{"compound": "P63/mmc V2GaC(0001) on P-3m1 Sm2O2Se(01-11)", "method": "r²SCAN+rVV10", "remark": "this method failed a lab check: work of separation", "ideal work of separation (W_sep) [J m⁻²]": 1.94}
{"compound": "Ge substituting for Si at the Ti5Si3(10-11)/Si(001) interface", "system": "0.56 x 10^14 cm^-2", "method": "DFT-r2SCAN", "remark": "the contact is strongly strained; an idealized interface; this method failed its lab check", "E(impurity at interface) − E(impurity in bulk Si) [eV]": -0.03, "impurity segregation energy (interface minus bulk Ti5Si3) [eV]": -0.17}